Simulation summary

Within r²SCAN+SOC, neutral Vac(Pd) (site 2 of 5) in MgZr3Pd12 in P4/mmm, #123 (supercell of 32 atoms) is found to have a DOS within ~0.4 eV of EF of 0.335 states/eV per atom.